tetragonal AgGaHf<sub>2</sub>O<sub>6</sub> [#123] by MACE-MPA-0 (machine-learned potential) (remark: without LO-TO splitting) -> maximum zone-center phonon frequency (no LO-TO splitting) 753 cm⁻¹
trigonal ordered Ga<sub>0.75</sub>Al<sub>0.25</sub>Sb [#156] by PBEsol+D3 -> mean atomic volume 28 Å^3/atom
rhombohedral ReAg<sub>2</sub>Cl<sub>6</sub> [#148], biaxial ε<sub>∥</sub> = -1.6%, (0001) plane by rev-vdW-DF2 -> largest atomic spin magnetic moment 2.251 Bohr magnetons, energy relative to the unstrained structure 2.100 meV atom⁻¹, mean in-plane stress (negative in compression) -0.779 GPa
MoCoSi4 [R-3m], at 10 GPa by revTPSS -> calculated energy band gap 0.0 eV
monoclinic ordered W<sub>0.25</sub>Mo<sub>0.75</sub>Se<sub>3</sub> [#6] by LDA (remark: doubtful: it includes the strain energy of another functional's geometry) -> ΔH<sub>f</sub> 0.0 eV/atom
hexagonal CsRb<sub>2</sub>Fe<sub>2</sub>F<sub>9</sub> [#194] by PBE+U -> mean atomic volume 18 Å^3/atom
rhombohedral ordered AlIn<sub>0.5</sub>Ga<sub>0.5</sub>S<sub>3</sub> [#146] by PBE0@PBE -> calculated smallest direct gap 3.156 eV
MoSi4C5 [P3m1] by GFN1-xTB (tight binding) -> lowest optical phonon frequency at Γ (imaginary shown as negative) 92.21 cm⁻¹
rhombohedral IrCo<sub>3</sub>Si<sub>4</sub> [#146], +3% shear deformation between [0001] and [1-100] by r²SCAN -> calculated energy band gap 0.0 eV
monoclinic CoAgCu<sub>2</sub> [#12], biaxial ε<sub>∥</sub> = +2%, (001) plane by GGA-PBE -> d<sub>max</sub> from Co to its first coordination shell 2.694 Å, out-of-plane strain normal to (001) -2.593 %
orthorhombic tridymite (silicon dioxide) [#20], uniaxial strain ε = +4.5% along [010] by r²SCAN (remark: doubtful) -> hole effective mass m<sub>h</sub>* harmonically averaged over directions 2.397 m_0
trigonal PbTiBr<sub>6</sub> [#149] by r2SCAN+D3(BJ) (remark: doubtful) -> effective mass of electrons 3.69 m_0